First-principles data

At the DFT-HSE06 level, a (11-20)-oriented C2PbSi surface (space group P3m1, no. 156) (film 3.4 angstroms in thickness) shows a calculated minimum vertical band gap of 1.411 eV.